Calculated properties

We ran DFT (r2SCAN) on La4RuSi in No. 15 and found that its nearest neighbours (La–Ru) is 2.75 Å and its nearest neighbours (La–Si) is 3.14 Å.

We ran DFT (r2SCAN) on SrPd4Sn12 in No. 204 and found that its nearest neighbours (Pd–Sn) is 2.68 Å and its nearest neighbours (Sr–Sn) is 3.61 Å.